Simulation summary

CdPt6Fe (P4/mmm); rMS-RPBEl (remark: doubtful: it includes the strain energy of another functional's geometry); formation energy: -0.23 eV per atom
Sn4Pt (Ccce), +1% uniaxial strain along [100], other dimensions held; MS-PBEl; density of states within about 0.2 eV of the Fermi level: 0.310 states/eV per atom
GaCdHf4N2 (P-6m2); HSE; calculated band gap: 0.00 eV
TaInCd2O6 (R3); HISS; electron effective mass: 0.35 electron masses
Ti2Hf3Se9Te (P3m1), -3% uniaxial strain along [11-20]; r2SCAN+D3(BJ); energy relative to the unstrained cell: 8.357 meV/atom; uniaxial stress, positive in tension: -3.576 GPa
Pt7Zr4Ge6 (Im-3m); PET-OMat-S (machine-learned potential); bulk modulus: 152 GPa
Zr6RuSi2 (P-62m); GGA-PBEsol; calculated band gap: 0.00 eV
Ga4FeSc2Ge2 (I4/mmm); GGA-PBEsol; elastic constant C33: 185.0 GPa; elastic constant C44: 39.11 GPa; Poisson's ratio (Hill average): 0.295; longitudinal speed of sound in a polycrystal: 5.073 km/s; transverse speed of sound in a polycrystal: 2.737 km/s; elastic Debye temperature: 355.9 K
Ag2Pd5Te (I4mm), +1.2% uniaxial strain along [001]; HSE; calculated band gap: 0.00 eV
WO2 (I41/a); GGA-PBEsol; density of states within about 0.4 eV of the Fermi level: 0.232 states/eV per atom; highest zone-centre vibration of the computed cell: 787.1 cm⁻¹
Y3AlTe6 (R-3); MACE-MPA-0 (machine-learned potential); volume: 33.3 Å³ per atom
CdAu2SiS4 (Pmn21); SCAN; calculated smallest direct gap: 1.985 eV
Pt3ReY2Si4 (P-4m2); SevenNet-0 (machine-learned potential); lowest optical phonon at the zone centre (negative if imaginary): 48.68 cm⁻¹
Pd3Rh (Pmmn); PBEsol+SOC (remark: doubtful: the run may have ended in a false, metastable or unconverged electronic or spin state); magnetic moment: 0.00 μB per atom
SiSn (P4122); B1WC; calculated band gap: 0.65 eV
Hg2Zn2S3Te (R3m), +0.5% biaxial strain in the (11-20) plane; SOGGA; energy relative to the unstrained cell: 0.225 meV/atom; mean in-plane stress, positive in tension: 0.406 GPa